Mg2GeSe4 in I-42m, (101) surface, 15.7 Å film by HSE06 => calculated band gap 2.9 eV; vs measured: bulk Mg2GeSe4 (orthorhombic, Pnma): band gap 2.02 eV (single crystal)
GaMnLa<sub>3</sub>Se<sub>7</sub> in P6<sub>3</sub>, Cl substitutional on Se (site 2 of 3), 1 in 28 by r2SCAN+rVV10 (remark: not the ground state) => net spin moment of the cell 19 μB, largest spin moment on one atom 4.434 μB
PtEr in Pnma by PBEsol => volume 21 Å³/atom
alpha-PbO<sub>2</sub>, Fe substitutional on Pb, 25% Fe by LDA (remark: doubtful: the run may have ended in a false, metastable or unconverged electronic or spin state) => net spin moment of the cell 0.000 μB, largest spin moment on one atom 0.000 μB
GaV<sub>4</sub>GeC<sub>2</sub> in P-6m2, (11-20) facet, 7.3 Å film by r2SCAN => mean distance to the nearest neighbour 2.121 Å, distance between the film's outermost nuclei 6.370 Å, shortest distance between two atoms 1.903 Å
Cs5AuAs2 in R-3m, (11-20) surface, 6.1 Å film by PET-OMat-S (machine-learned potential) => surface energy 0.1 J/m2
C54 TiGe2 in Fddd, (110) surface, 6.5 Å film by PBEsol => work function 4.6 eV
ordered ZnSe<sub>0.2</sub>Te<sub>0.8</sub> in Cm, (010) facet, 4.2 Å film by r2SCAN => surface energy 0.3 J/m2